[r²SCAN+U+rVV10 and PBEsol+U] V3WSe8 in Cm (remark: signs depend on the cell's orientation): piezoelectric strain coefficient d11 = 3.1 pC/N, piezoelectric strain coefficient d12 = 0.0 pC/N, piezoelectric strain coefficient d13 = -1.1 pC/N, piezoelectric strain coefficient d15 = 1.0 pC/N, piezoelectric strain coefficient d24 = -11.8 pC/N, piezoelectric strain coefficient d26 = 3.2 pC/N
[r²SCAN+U] NiMn₂Ti₃P₆O₂₄ in R3, No. 146: root-mean-square displacement of Ni along one axis at 0 K = 0.040 angstrom, root-mean-square displacement of Mn along one axis at 0 K = 0.049 angstrom, root-mean-square displacement of Ti along one axis at 0 K = 0.038 angstrom, root-mean-square displacement of P along one axis at 0 K = 0.039 angstrom, root-mean-square displacement of O along one axis at 0 K = 0.060 angstrom
[r²SCAN + SOC] MgPdPt2O6 in Cmmm (remark: The undoped crystal's own electrons and holes change the coefficient by 10 μV/K or more up to 10¹⁹ per cm³ at 900 K, and the second set's often at heavier doping and lower temperature too. Those values hang on the gap, and on giving electrons and holes the same relaxation time. r2SCAN usually makes a gap too narrow. HSE06 gives these bands a gap of 2.18 eV): 600 K intrinsic carrier concentration = 3.7e+16 cm^-3, 900 K intrinsic carrier concentration = 1.6e+18 cm^-3
[r2SCAN] Mo₂C in P3̄1m, No. 162, 300 K (remark: metallic, and in good metals electrons carry most of the heat; the lattice part leaves out scattering by electrons, so may be too high): electronic thermal conductivity LσT at room temperature (Wiedemann–Franz) = 15 W/m-K, κ_lat (a axis) = 18 W/m-K, κL,b = 18 W/m-K, κ_lat (c axis) = 15 W/m-K [experiment: Mo2C (phase not stated): thermal conductivity 21.5 W/(m K)]
[r²SCAN+U] FeCo₂GeO₆ in R3, No. 146: root-mean-square displacement of Co along one axis at 298 K = 0.058 angstrom, root-mean-square displacement of Fe along one axis at 298 K = 0.061 angstrom, root-mean-square displacement of Ge along one axis at 298 K = 0.054 angstrom, root-mean-square displacement of O along one axis at 298 K = 0.066 angstrom
[r²SCAN and r²SCAN+rVV10] CdMgTe₂ in P3m1, No. 156: ε_inf = 6.02, phonon contribution to the static permittivity = 2.57, optical index n = 2.45, optical birefringence = 0.003, sub-bandgap reflectance = 0.177, electronic polarizability = 20.3 Å³ per formula unit
[r2SCAN] TiAl₁₀Ba₃O₂₀ in C2/m, No. 12, 300 K: 3rd-order/2nd-order force ratio in percent for thermal displacements with classical statistics = 14, four-phonon scattering as a percentage of all scattering of heat-carrying phonons = 7, percent of lattice heat conduction due to interband phonon tunneling = 15
[HSE06 + SOC] claudetite II (As₂O₃), conduction-band electrons: absolute Seebeck coefficient S(T = 600 K) at doping level N = 1e+18 cm⁻³ = -672 μV K⁻¹, absolute Seebeck coefficient S(T = 600 K) at doping level N = 1e+19 cm⁻³ = -474 μV K⁻¹, absolute Seebeck coefficient S(T = 600 K) at doping level N = 1e+20 cm⁻³ = -282 μV K⁻¹, absolute Seebeck coefficient S(T = 600 K) at doping level N = 1e+21 cm⁻³ = -120 μV K⁻¹